Calculated properties

MnZrO3 (R3c) was studied in r2SCAN+U, where its bulk modulus equals 176 GPa.